Computed values

interstitial oxygen in amorphous indium zinc oxide (In:Zn = 5:1), site where the defect resides as a peroxide in charge state 0, first O coordinated by Zn (2.02 Å), Zn (2.04 Å), In (2.26 Å), second O by In (2.14 Å), In (2.15 Å) by r²SCAN (remark: a learned potential made the glass; not checked against measurements, and a related check on crystals missed; the RPA puts such levels lower in energy; one site in one model; includes a lasting rearrangement of the glass; in a larger cell the conduction band may take its electrons) -> transition level below conduction band (0/-2) 0.36 eV
O vacancy in amorphous In–Nb–O with a cation ratio In:Nb of 5:1, site-averaged value by HSE06 (remark: a learned potential made the glass; not checked against measurements; the RPA puts such levels lower in energy; single trapped electrons weren't searched, and may be lower in hybrids; some of its traps are shallow in r2SCAN, and may ionise in a larger cell; at some sites another trap is over 1 eV lower) -> transition level below conduction band (+2/0) -0.28 eV, transition level below conduction band (+2/0, after any downhill hop at each charge) -0.31 eV
interstitial O in amorphous In-Ga oxide (In:Ga = 3:1), at a site where it rests at charge 0 as a peroxide ion, with O bonded to Ga at 2.07 Å, In at 2.25 Å, In at 2.61 Å, and O bonded to In at 2.05 Å, In at 2.19 Å by r²SCAN (remark: a learned potential made the glass; not checked against measurements, and a related check on crystals missed; a single hole may be bound too weakly; one site in one model; includes a lasting rearrangement of the glass; a lower form of another sort isn't counted) -> transition level below conduction band (-1/-2) 0.80 eV, transition level above valence band (-1/-2) 0.46 eV
F_O defect in amorphous InGaZnO4, O site originally coordinated by Zn (1.96 Å) and two In (2.03 and 2.08 Å) by HSE06 (remark: a learned potential made the glass; not checked against measurements; one site in one model; one of its charges may have a lower form; the ion has left its site, so it's more like an interstitial near a neutral vacancy; includes a lasting rearrangement of the glass) -> transition level below conduction band (+1/-1) -0.13 eV
α-quartz GeO2, point defect Cl(O) by HSE06 (remark: the host's gap may be too narrow; this method missed its lab check) -> transition level below conduction band (+1/-1) 0.84 eV
WO3 (P21/c, #14), point defect Mg(i) by HSE06 (remark: a lower state may be missing; a less sure level; the host's gap is unsure; this method missed its lab check) -> transition level below conduction band (+2/+1) 0.16 eV
chlorine substituting for oxygen in amorphous indium zinc oxide with In:Zn = 1:5, O site originally coordinated by four Zn atoms at 1.96, 1.99, 2.01 and 2.09 Å by HSE06 (remark: a learned potential made the glass; not checked against measurements; one site in one model; one of its charges may have a lower form; the ion has left its site, so it's more like an interstitial near a neutral vacancy; includes a lasting rearrangement of the glass) -> transition level below conduction band (+1/-1) -1.27 eV
interstitial H in amorphous In-Si oxide (In:Si = 5:1), 155-atom sample no. 6 by r²SCAN (remark: a learned potential made the glass; not checked against measurements; the RPA puts such levels lower in energy) -> transition level below conduction band (+1/-1, between each charge's most stable site, counting only the hydride at -1) -1.24 eV, transition level below conduction band (+1/-1, between each charge's most stable site) -0.72 eV